Computed values

With HSE, we obtain for SnGe10Si [Cm, #8] a calculated energy gap between occupied and unoccupied states of 0.130 eV.
With GGA-PBEsol, we obtain for TiSiO4 [Pmmm, #47] a directionally averaged hole effective mass (harmonic mean) of 1.973 m0.